First-principles data

LDA predicts that hexagonal SnMg2F6 (P-62m, #189) has a me* of 0.60 m₀. WC predicts that rhombohedral CdCr2TiO6 (R3, #146) (remark: doubtful) has a me* of 2.12 m₀.